Within r2SCAN, Bi2S7Sr2 (Imma) is found to have a lowest zone-center optical phonon frequency (negative if imaginary) of -277.4 cm-1. Ge2Si (P-3m1) ((0001)-plane biaxial strain: -1.5%) was studied in PBEsol+SOC (remark: doubtful: the gap is so narrow that the bands may be crossed or inverted), where its computed minimum vertical band gap equals 0.436 eV.